First-principles data

Crystal & Case & Method & Remark & Lowest principal static permittivity & Middle principal static permittivity & Highest principal static permittivity \\
\hline
(001) SrZrO₃/BaZrO₃ perovskite SL & 1 and 1 cation planes in alternation, σ = 0 cell, space group P21/m, pc a ≤ b, monodomain, clamped, 0 K & GGA-PBEsol & not checked against measurements & 36.9 & 43.1 & 52.3 \\
perovskite BaZrO₃ with 1 Zn substituting for Zr and 1 O vacancy per 8 formula units & most stable configuration found, fully relaxed cell, monoclinic Cm, pseudocubic a ≤ b ≤ c, monodomain, constant strain, T = 0 K & GGA-PBEsol & the same calculation in r2SCAN+rVV10 missed its lab check; the cell is polar, so this may be a frozen ferroelectric's response & 40.0 & 45.8 & 49.8 \\
perovskite CaTiO3 with 2 In for Ti and 1 O vacancy in 8 formula units & lowest arrangement found, stress-free, space group P1, pseudocubic axes a ≤ b ≤ c, single domain at 0 K and fixed strain & r2SCAN+rVV10 with PBEsol's Born charges and ε∞ & this method missed its lab check; the cell is polar, so this may be a frozen ferroelectric's response; r2SCAN+rVV10 overestimates undoped CaTiO3's permittivity & 52.2 & 72.4 & 78.4 \\
perovskite SrZrO₃ with 1 W substituting for Zr and 1 Sr vacancy per 8 formula units & most stable configuration found, fully relaxed, P1 symmetry, pseudocubic a ≤ b ≤ c, clamped single-domain values at 0 K & DFT-LDA & the same calculation in r2SCAN+rVV10 missed its lab check; the cell is polar, so this may be a frozen ferroelectric's response & 30.4 & 39.0 & 44.0 \\